DFT results

Q: What does LAK ΔSCF on r2SCAN geometries give for a Ga atom (neighbours O at 1.82, 1.83, 1.83 and 1.84 Å; nearest metal Zn at 2.73 Å) in low-density amorphous InGaZnO4 (4.75 g/cm³) (pristine structure from quench run 3) (remark: not checked against measurements; a learned potential made the glass)?
A: The core-level Ga 2p binding-energy shift (relative to its element's mean in the defect-free film) is -0.35 eV.